DFT results

free-standing (001)-oriented anatase TiO2 film (I41/amd, 6 cation layers thick), 2×2 slab model with a 57 Å² cross section, 1 NH3 added to each of its two faces by LDA on r2SCAN+rVV10 geometries (remark: not checked against measurements; these methods wrongly put other TiO2 phases below rutile) -> relative energy (bulk P42/mnm rutile plus free NH3 at 0 K taken as zero) 228.3 meV per cation, total energy of the uncleaved crystal relative to that of bulk rutile (space group P42/mnm) -35.8 meV per cation